DFT results

Q: What does rev-vdW-DF2 with HSE06 band edges give for W_Zr in O₄SiZr (space group I4₁/amd, no. 141) (with the pure elements as reservoirs) (remark: not checked against measurements)?
A: The formation energy with Fermi level in mid gap is 6.21 eV and the most stable charge with Fermi level in mid gap is 1 e.